| Compound | Symmetry | Case | Functional | Remark | Luminescence peak if a centre of charge 0 captures a hole radiatively [eV] |
|---|---|---|---|---|---|
| 4H-silicon carbide | P63mc | substitutional zinc on the carbon site, site 2b, first coordination shell 4 × Si, average site–Si distance 1.88 Å | r2SCAN with HSE06 band edges | such peaks were too low in GaN | 1.38 |